Formula & Symmetry & System & Theory & Result \\
\hline
MoSi2 & I4/mmm & Mn at the Si position (Mn(Si)) & r2SCAN & net Bader charge of manganese 0.57 e; Mn magnetic moment 3.73 μB; Ω_rel 3.5 Å^3; minimum Mn-Si distance 2.56 Å; minimum Mn-Mo distance 2.66 Å \\
Ta4N3 & I4/mmm & Mn migration by the interstitial mechanism, vacancy-ordered rock-salt structure & r2SCAN & Bader atomic charge of manganese in the transition-state configuration -0.23 e; Mn magnetic moment at the saddle point 0 μB; relaxation volume at the saddle point 20.0 Å^3; minimum Mn-N distance at the transition state 1.87 Å; minimum Mn-Ta distance at the transition state 2.08 Å \\